compound & system & functional & remark & result \\
\hline
amorphous SiO2 with 4.1 OH per nm² & band of the O-H stretch of weakly hydrogen-bonded OH bonded to Si (one mode per cell) at the reacting site after the step O-H* + Si(nPr)Cl3 → O-Si(nPr)Cl2* + HCl, 1.5 nm² cell & PBEsol & not checked against measurements; one small patch, and a learned potential made the glass; the product may have lower forms & infrared intensity (per cell, field normal to the surface) 42 km/mol \\
clean, 2×1-reconstructed (001) face of silicon & band of the Si-H stretch of SiH bonded to three Si (one mode per cell) at the reacting site after the step GeH4(g) → GeH3* + H* (at the two atoms of one dimer (bare Si and bare Si)), cell area 2.4 nm² & PBEsol & not checked against measurements; the product may have lower forms; rough, from few k-points & infrared intensity (per cell, summed over both in-plane directions) 2.0 km/mol \\